When the reaction CH3CNHCH3* → CH3CNHCH2* + H* on Rh(111) is calculated with rev-vdW-DF2, the C-H distance in the transition state (breaking bond) is 1.46 Å, the magnitude of the transition state's imaginary frequency (rigid slab) is 935 cm-1, the net Bader charge on the adsorbate in the transition state is -0.11 e and the zero-point correction to the forward barrier is -0.17 eV.